Computed values

According to MACE-MPA-0 (machine-learned potential), B2 AuMg in Pm3̄m (remark: without LO-TO splitting) has a highest optical phonon frequency at Γ of 184 cm-1.
According to DFT-PBEsol, PdRuSc₂ in P4/mmm has a density of states N(E) averaged over approximately EF ± 0.2 eV of 0.307 states/eV per atom, an average Fermi velocity of 4.955 10⁵ m/s, a Hill shear modulus of 62.64 GPa, an E_VRH of 163.8 GPa, an elastic constant C11 of 245.7 GPa and an elastic constant C12 of 92.45 GPa.